Calculated properties

* protolytic elimination of HI from HfH₂I₂ + H₂ to form HfH₃I in the gas phase: PW6B95-D3(BJ)//ωB97X-D3(BJ) (remark: the same calculation in ωB97M-V missed its lab check on transition metals' reaction enthalpies) reaction enthalpy at 298 K 194.0 kJ/mol
* gas-phase oxidative addition MoCp2 + N2H4 → Mo(NH2)2Cp2: r2SCAN-D4//ωB97X-D3(BJ) (remark: the same calculation in ωB97M-V missed its lab check on transition metals' reaction enthalpies) reaction enthalpy at 298 K -188.4 kJ/mol
* vapor-phase oxidative addition (OA) step Ir(CH₂CHCH₂)(CO)₂ + H₂O → IrH(CH₂CHCH₂)(OH)(CO)₂: CCSD(T)//ωB97X-D3(BJ) (remark: the same calculation in ωB97M-V missed its lab check on transition metals' reaction enthalpies) reaction enthalpy at 298 K 24.8 kJ/mol
* gas-phase abstraction MoCp2Cl2 + H → MoCp2Cl + HCl: PW6B95-D3(BJ)//ωB97X-D3(BJ) (remark: the same calculation in ωB97M-V missed its lab check on transition metals' reaction enthalpies) reaction enthalpy at 298 K -140.6 kJ/mol
* exchange reaction NbI₅(g) + Al(C₂H₅)₃(g) → Nb(C₂H₅)I₄(g) + Al(C₂H₅)₂I(g): PBE0-D3(BJ)//ωB97X-D3(BJ) (remark: not checked against measurements) reaction enthalpy at 298 K -53.4 kJ/mol
* homogeneous gas-phase reaction in which SiH₂(CH₂CH₃)(N(CH₃)₂) exchanges a ligand with Zn(C₂H₅)₂ to yield SiH(CH₂CH₃)₂(N(CH₃)₂) and ZnH(C₂H₅): PBE0-D3(BJ)//ωB97X-D3(BJ) (remark: not checked against measurements) reaction enthalpy at 298 K -30.4 kJ/mol
* protolytic elimination of HF from Al(NH₂)₂F + NH₃ to form Al(NH₂)₃ in the gas phase: PBE0-D3(BJ)//ωB97X-D3(BJ) reaction enthalpy at 298 K 100.3 kJ/mol
* protolytic elimination of HF from MoF₅ + H₂O₂ to form Mo(OOH)F₄ in the gas phase: CCSD(T)//ωB97X-D3(BJ) (remark: the same calculation in ωB97M-V missed its lab check on transition metals' reaction enthalpies) reaction enthalpy at 298 K -27.6 kJ/mol
* gas-phase oxidative addition TaHCp2 + HI → TaH2Cp2I: PBE0-D3(BJ)//ωB97X-D3(BJ) (remark: the same calculation in ωB97M-V missed its lab check on transition metals' reaction enthalpies; strong spin-orbit coupling is left out) reaction enthalpy at 298 K -218.3 kJ/mol
* protolytic elimination of HCl from SiH₂ClF + HF to form SiH₂F₂ in the gas phase: CCSD(T)//ωB97X-D3(BJ) reaction enthalpy at 298 K -52.8 kJ/mol
* gas-phase insertion reaction of SiHCl with NbCl₅ giving Nb(SiHCl₂)Cl₄: r2SCAN-D4//ωB97X-D3(BJ) (remark: the same calculation in ωB97M-V missed its lab check on transition metals' reaction enthalpies; an atom bridges the metal and another atom in the product) reaction enthalpy at 298 K -195.9 kJ/mol
* protolytic elimination of CH₄ from Sn(CH₃)₄ + HCOOH to form Sn(HCOO)(CH₃)₃ in the gas phase: CCSD(T)//ωB97X-D3(BJ) reaction enthalpy at 298 K -93.9 kJ/mol
* the gas-phase ligand exchange TiH2F2 + AlH3 → TiH3F + AlH2F: PW6B95-D3(BJ)//ωB97X-D3(BJ) (remark: not checked against measurements) reaction enthalpy at 298 K 45.3 kJ/mol
* reaction SiH₂(N(CH₃)₂)(OH)(g) + H₂O(g) → SiH(N(CH₃)₂)(OH)₂(g) + H₂(g): PBE0-D3(BJ)//ωB97X-D3(BJ) reaction enthalpy at 298 K -100.6 kJ/mol
* exchange reaction GeH₃Cl(g) + AlH₃(g) → GeH₄(g) + AlH₂Cl(g): PBE0-D3(BJ)//ωB97X-D3(BJ) (remark: not checked against measurements) reaction enthalpy at 298 K -96.8 kJ/mol
* exchange reaction SiH₃I(g) + BH₃(g) → SiH₄(g) + BH₂I(g): ωB97M-V//ωB97X-D3(BJ) (remark: not checked against measurements) reaction enthalpy at 298 K 3.0 kJ/mol, Gibbs energy of reaction at 100 °C and 1 bar 3.1 kJ/mol, Gibbs energy of reaction at 200 °C and 1 bar 3.3 kJ/mol, Gibbs energy of reaction at 300 °C and 1 bar 3.5 kJ/mol, Gibbs energy of reaction at 400 °C and 1 bar 3.6 kJ/mol
* vapor-phase oxidative addition (OA) step RhH(PF₃)₃ + NH₃ → RhH₂(NH₂)(PF₃)₃: PW6B95-D3(BJ)//ωB97X-D3(BJ) (remark: the same calculation in ωB97M-V missed its lab check on transition metals' reaction enthalpies; a species has a lower, rearranged form; a species is a high-lying triplet, not what would really form) reaction enthalpy at 298 K 268.6 kJ/mol
* vapor-phase oxidative addition (OA) step Pt(CH₃)₂(CO)₂ + SiH₂Cl₂ → PtH(SiHCl₂)(CH₃)₂(CO)₂: PW6B95-D3(BJ)//ωB97X-D3(BJ) (remark: the same calculation in ωB97M-V missed its lab check on transition metals' reaction enthalpies) reaction enthalpy at 298 K 21.1 kJ/mol
* exchange reaction GaF₃(g) + SnCl₄(g) → GaClF₂(g) + SnCl₃F(g): PW6B95-D3(BJ)//ωB97X-D3(BJ) (remark: not checked against measurements) reaction enthalpy at 298 K -2.8 kJ/mol
* gas-phase abstraction Si(CH3)3(N(CH3)2) + F → Si(CH2)(CH3)2(N(CH3)2) + HF: CCSD(T)//ωB97X-D3(BJ) reaction enthalpy at 298 K -145.1 kJ/mol
* bimolecular gas-phase abstraction step CF₃ + In(CH₃)₃ → CHF₃ + In(CH₂)(CH₃)₂: ωB97M-V//ωB97X-D3(BJ) reaction enthalpy at 298 K -26.3 kJ/mol, Gibbs energy of reaction at 100 °C and 1 bar -26.9 kJ/mol, Gibbs energy of reaction at 200 °C and 1 bar -27.5 kJ/mol, Gibbs energy of reaction at 300 °C and 1 bar -28.2 kJ/mol, Gibbs energy of reaction at 400 °C and 1 bar -29.0 kJ/mol
* exchange reaction PtF₆(g) + BCl₃(g) → PtClF₅(g) + BCl₂F(g): PBE0-D3(BJ)//ωB97X-D3(BJ) (remark: not checked against measurements; strong spin-orbit coupling is left out) reaction enthalpy at 298 K -137.6 kJ/mol
* exchange reaction TaCl₅(g) + Ga(CH₃)₃(g) → Ta(CH₃)Cl₄(g) + Ga(CH₃)₂Cl(g): ωB97M-V//ωB97X-D3(BJ) (remark: not checked against measurements) reaction enthalpy at 298 K -24.5 kJ/mol, Gibbs energy of reaction at 100 °C and 1 bar -30.2 kJ/mol, Gibbs energy of reaction at 200 °C and 1 bar -31.9 kJ/mol, Gibbs energy of reaction at 300 °C and 1 bar -33.6 kJ/mol, Gibbs energy of reaction at 400 °C and 1 bar -35.4 kJ/mol
* reaction of RuOF₄ with Si₂Cl₆ to form RuO(SiCl₃)F₃ and SiCl₃F in the gas phase: ωB97M-V//ωB97X-D3(BJ) (remark: not checked against measurements; a species has a lower, rearranged form) reaction enthalpy at 298 K -245.4 kJ/mol, Gibbs energy of reaction at 100 °C and 1 bar -252.2 kJ/mol, Gibbs energy of reaction at 200 °C and 1 bar -254.3 kJ/mol, Gibbs energy of reaction at 300 °C and 1 bar -256.5 kJ/mol, Gibbs energy of reaction at 400 °C and 1 bar -258.8 kJ/mol
* protolytic elimination of HCl from SiH₂ClOCH₃ + CH₃OH to form SiH₂(OCH₃)₂ in the gas phase: ωB97M-V//ωB97X-D3(BJ) reaction enthalpy at 298 K -8.8 kJ/mol, Gibbs energy of reaction at 100 °C and 1 bar 0.5 kJ/mol, Gibbs energy of reaction at 200 °C and 1 bar 3.4 kJ/mol, Gibbs energy of reaction at 300 °C and 1 bar 6.3 kJ/mol, Gibbs energy of reaction at 400 °C and 1 bar 9.3 kJ/mol
* protolytic elimination of HCl from MoOCl₃I + HI to form MoOCl₂I₂ in the gas phase: CCSD(T)//ωB97X-D3(BJ) (remark: the same calculation in ωB97M-V missed its lab check on transition metals' reaction enthalpies) reaction enthalpy at 298 K -8.0 kJ/mol
* bimolecular gas-phase abstraction step GeH₃ + GaF₃ → GeH₃F + GaF₂: ωB97M-V//ωB97X-D3(BJ) reaction enthalpy at 298 K -22.9 kJ/mol, Gibbs energy of reaction at 100 °C and 1 bar -26.2 kJ/mol, Gibbs energy of reaction at 200 °C and 1 bar -26.9 kJ/mol, Gibbs energy of reaction at 300 °C and 1 bar -27.5 kJ/mol, Gibbs energy of reaction at 400 °C and 1 bar -28.1 kJ/mol
* gas-phase abstraction Ru(CH3)Cp(CO)2 + Cl → Ru(CH2)Cp(CO)2 + HCl: PBE0-D3(BJ)//ωB97X-D3(BJ) (remark: the same calculation in ωB97M-V missed its lab check on transition metals' reaction enthalpies) reaction enthalpy at 298 K -20.3 kJ/mol
* MoO₂Cl₂(g) + CH₃C(O)OH(g) → MoO₂(CH₃C(O)O)Cl(g) + HCl(g): CCSD(T)//ωB97X-D3(BJ) (remark: the same calculation in ωB97M-V missed its lab check on transition metals' reaction enthalpies) reaction enthalpy at 298 K 0.1 kJ/mol
* the gas-phase reaction CF2C(OH)CHC(CF3)OH → CF3C(O)CHC(CF2)OH + H: optB88-vdW//PBE0-D3(BJ) (remark: not checked against measurements) reaction enthalpy at 298 K 269.0 kJ/mol
* the gas-phase ligand exchange MoH2Cp2 + Al(N(CH3)2)3 → MoH(N(CH3)2)Cp2 + AlH(N(CH3)2)2: r2SCAN-D4//ωB97X-D3(BJ) (remark: not checked against measurements) reaction enthalpy at 298 K 113.7 kJ/mol
* the gas-phase protolysis AlCl2F + HCl → AlCl3 + HF: r2SCAN-D4//ωB97X-D3(BJ) reaction enthalpy at 298 K 26.7 kJ/mol